Calculated properties

When the Ru-Ir-Cu-Al compound RuIrCuAl in P4mm is calculated with vdW-DF3-opt1, the density of states N(E) averaged over approximately E_F ± 0.2 eV is 0.862 states/eV per atom and the average Fermi velocity is 2.764 10⁵ m/s.
We ran vdW-DF-C09 on a (110) slab of Au-Sn-Bi compound AuSnBi in F-43m (thickness t = 4.8 Å) and found that its density of states N(E) averaged over approximately E_F ± 0.2 eV is 0.500 states/eV per atom.
When a (11-20) slab of Pt-Ni-Al compound PtNi3Al6 in P3m1 (thickness t = 6.1 Å) is calculated with HISS (remark: doubtful), the density of states N(E) averaged over approximately E_F ± 0.2 eV is 0.351 states/eV per atom.
When a (110) film of Pd2AuZn (about 9 Å thick, with Mg for the outermost Au) is calculated with DFT (PBEsol), the density of states N(E) averaged over approximately E_F ± 0.2 eV is 0.369 states/eV per atom.
We ran r²SCAN+rVV10 on a sheet of NbMoS4 in Cm (1 layer) and found that its density of states N(E) averaged over approximately E_F ± 0.2 eV is 0.452 states/eV per atom.
We ran DFT-LDA on a (001) slab of Sr-Ir-In compound SrIrIn2 in Cmcm (thickness t = 16.1 Å) and found that its density of states N(E) averaged over approximately E_F ± 0.2 eV is 0.539 states/eV per atom.
When a slab cut parallel to the (001) plane of Ti-Nb-Mo compound Ti4Nb2Mo (~12 Å thick ({11-20} of the parent hexagonal lattice)) is calculated with HSE06 hybrid DFT, the density of states N(E) averaged over approximately E_F ± 0.2 eV is 0.959 states/eV per atom.
We ran HSE12s on Sc4PtNi3 in R-3m and found that its density of states N(E) averaged over approximately E_F ± 0.2 eV is 0.533 states/eV per atom.
We ran r2SCAN meta-GGA on a (110) slab of NiAlP (nickel aluminum phosphide) in F-43m (thickness t = 3.8 Å) and found that its density of states N(E) averaged over approximately E_F ± 0.2 eV is 0.284 states/eV per atom.
We ran HSE06 hybrid DFT on a (11-20) slab of Cr-Ru compound CrRu3 in P-6m2 (thickness t = 5.3 Å) and found that its density of states N(E) averaged over approximately E_F ± 0.2 eV is 0.618 states/eV per atom.
When a 2D slab of orthorhombic tungsten ditelluride (thickness of 2 layers) is calculated with mBEEF, the density of states N(E) averaged over approximately E_F ± 0.2 eV is 0.144 states/eV per atom.
We ran WC on a (100) slab of Ta-Mo compound Ta4Mo3 in C2/m (thickness t = 5.1 Å) and found that its density of states N(E) averaged over approximately E_F ± 0.2 eV is 1.115 states/eV per atom.
We ran r2SCAN meta-GGA on MnRhCoSi (manganese rhodium cobalt silicide) in F-43m and found that its density of states N(E) averaged over approximately E_F ± 0.2 eV is 0.224 states/eV per atom, its average Fermi velocity is 7.103 10⁵ m/s, its spin polarization near the Fermi level is 95.62 % and its highest spin magnetic moment among all atomic sites is 3.505 Bohr magnetons.
We ran HSE06 hybrid DFT on a slab cut parallel to the (10-10) plane of Ti6Bi2P (titanium bismuth phosphide) (thickness ≈ 12 Å, indices referred to the ordered cell, Zr substituted for the outermost Ti) (remark: doubtful: the average over energy may be far from the value at the Fermi level itself, and can even change the other way) and found that its density of states N(E) averaged over approximately E_F ± 0.2 eV is 0.464 states/eV per atom.
We ran r2SCAN meta-GGA on a slab cut parallel to the (110) plane of Zr-Ag compound Zr3Ag5 (~7 Å thick, outermost Ag replaced by Au) and found that its density of states N(E) averaged over approximately E_F ± 0.2 eV is 0.627 states/eV per atom.
We ran DFT (PBEsol) on a (100) film of Ta2WMn (about 9 Å thick ({110} on the underlying cubic axes), with Re for the outermost Mn) and found that its density of states N(E) averaged over approximately E_F ± 0.2 eV is 0.778 states/eV per atom.
We ran HSE06 hybrid DFT on the (11-20) ordered Ba0.5Sr0.5Au2 surface in P6/mmm (thickness t = 7.1 Å) and found that its density of states N(E) averaged over approximately E_F ± 0.2 eV is 0.258 states/eV per atom.
When a (001) slab of Ru-Rh-Pt compound Ru2Rh3Pt4 in C2/m (thickness t = 11.6 Å) is calculated with HSE06 hybrid DFT, the density of states N(E) averaged over approximately E_F ± 0.2 eV is 0.941 states/eV per atom.
We ran DFT (PBEsol) on a (110) slab of Ta-Nb-W-Mo compound TaNbWMo in P4mm (thickness t = 4.5 Å) and found that its density of states N(E) averaged over approximately E_F ± 0.2 eV is 1.449 states/eV per atom.
When a slab cut parallel to the (010) plane of Sc-Pd-Au compound ScPdAu4 (thickness ≈ 9 Å, indices referred to the ordered cell, Cu substituted for the outermost Au) is calculated with HSE06 hybrid DFT, the density of states N(E) averaged over approximately E_F ± 0.2 eV is 0.405 states/eV per atom.
When a slab cut parallel to the (101) plane of Ta-Ir compound TaIr (thickness ≈ 11 Å, indexed as {210} in the underlying cubic cell, Co substituted for the outermost Ir) is calculated with mBEEF, the density of states N(E) averaged over approximately E_F ± 0.2 eV is 0.916 states/eV per atom.
We ran HSE06 hybrid DFT on a (100) slab of Ti5ZnSb2 (titanium zinc antimonide) in I4/mcm (thickness t = 10.4 Å) and found that its density of states N(E) averaged over approximately E_F ± 0.2 eV is 0.658 states/eV per atom.
We ran HISS on a (11-20) slab of Mo2C (dimolybdenum carbide) in R-3m (thickness t = 5.9 Å) and found that its density of states N(E) averaged over approximately E_F ± 0.2 eV is 0.415 states/eV per atom.
We ran HSE06 hybrid DFT on a (100) slab of SrPd2P4 (strontium palladium phosphide) in I4/mmm (thickness t = 6.9 Å) and found that its density of states N(E) averaged over approximately E_F ± 0.2 eV is 0.097 states/eV per atom.
We ran r2SCAN meta-GGA on a (100) slab of Mn2AlSi (manganese aluminum silicide) in I4/mmm (thickness t = 3.7 Å) (remark: doubtful) and found that its density of states N(E) averaged over approximately E_F ± 0.2 eV is 0.512 states/eV per atom and its spin polarization near the Fermi level is -67.52 %.
When a (100) slab of Hf2TiN (hafnium titanium nitride) in Immm (thickness t = 11.3 Å) is calculated with TASK, the density of states N(E) averaged over approximately E_F ± 0.2 eV is 0.705 states/eV per atom.
When CmPd3 in Pm-3m is calculated with r2SCAN meta-GGA (remark: not the ground state), the density of states N(E) averaged over approximately E_F ± 0.2 eV is 0.344 states/eV per atom, the average Fermi velocity is 5.749 10⁵ m/s, the spin polarization near the Fermi level is 1.39 % and the highest spin magnetic moment among all atomic sites is 6.538 Bohr magnetons.
When a slab cut parallel to the (010) plane of Ti-Co-Al compound TiCoAl4 (film thickness ~10 Å, plane indexed on the ordered lattice) is calculated with DFT-LDA, the density of states N(E) averaged over approximately E_F ± 0.2 eV is 0.680 states/eV per atom.
We ran DFT-LDA on the (10-10) surface of Y3PtAu2In3 in P-62m (6.6 Å film) (remark: doubtful) and found that its density of states N(E) averaged over approximately E_F ± 0.2 eV is 1.102 states/eV per atom.
When a (100) slab of Ag-Al compound Ag2Al in C2/m (thickness t = 9.9 Å) is calculated with r2SCAN meta-GGA, the density of states N(E) averaged over approximately E_F ± 0.2 eV is 0.359 states/eV per atom.
When a (11-20) slab of NbMoRuC (niobium molybdenum ruthenium carbide) in P-6m2 (thickness t = 4.5 Å) is calculated with HSE06 hybrid DFT, the density of states N(E) averaged over approximately E_F ± 0.2 eV is 0.550 states/eV per atom.
When the Sr-Hf-Ir-Al compound SrHfIr2Al in I-4m2 is calculated with HSE06 hybrid DFT, the density of states N(E) averaged over approximately E_F ± 0.2 eV is 0.409 states/eV per atom.